First-principles data

crystal; space group; case; theory; remark; activation barrier Ea for dissociating gaseous H2 on the surface, calculated with the RPBE functional [eV]; H2 dissociation TS energy (RPBE) [eV]
CuLiP; P4/nmm; (001) facet; RPBE; on (001), nearest to P; 0.93; 0.93